Simulation summary

| crystal | space group | theory | result |
|---|---|---|---|
| monoclinic ordered ScHf2.5Zr2.5 | #12 | r²SCAN | first-neighbor distance r(Hf–Hf) 3.13 angstrom; minimum hafnium–zirconium bond distance d_min 3.15 angstrom; first-neighbor distance r(Zr–Zr) 3.15 angstrom; minimum scandium–zirconium bond distance d_min 3.18 angstrom |
| orthorhombic Cs2Pd3Po4 | #69 | r2SCAN shifted to the HSE06 gap with spin–orbit coupling | calculated blueshift of the absorption onset from the bandgap 0.17 eV; direct-transition absorption onset at α = 10 × 10⁴ cm⁻¹ 1.04 eV; optical absorption coefficient for vertical transitions at a wavelength of 589 nm 34 per μm; ideal PCE at 0.5 μm absorber thickness (direct transitions only) 15.1 % |
| orthorhombic Sr2SnSe4 | #40 | r2SCAN+rVV10 | minimum tin–selenium bond distance d_min 2.52 angstrom; minimum strontium–selenium bond distance d_min 3.00 angstrom |
| C10H12ClF6N4OPPtS | P-1 | r2SCAN+rVV10 | cohesive energy including spin-orbit coupling 4.61 eV atom⁻¹ |
| Mn2Pd9Sb | P4/mmm | r²SCAN | average Bader charge of Mn 0.96 e; average Bader charge of Pd -0.29 e; average Bader charge of Sb 0.69 e |
| monoclinic SrBi4S7 | #8 | HSE | calculated electronic band gap 1.62 eV |
| orthorhombic BiAsO4 | #31 | r²SCAN | r2SCAN band gap without spin-orbit coupling 3.70 eV |
| rhombohedral Y3VFe8 | #160 | r²SCAN | average volume per atom 15.8 Å^3/atom |